Simulation summary

hexagonal La₂O₃, Ru-for-La substitution (Ru_{La})
functional: HSE06
remark: a further charge may be stable
highest stable charge: 3 e

InAl3P4 (P-43m), Pd on Al's site, an ordered alloy
functional: HSE06
highest stable charge: 1 e
lowest stable charge: -2 e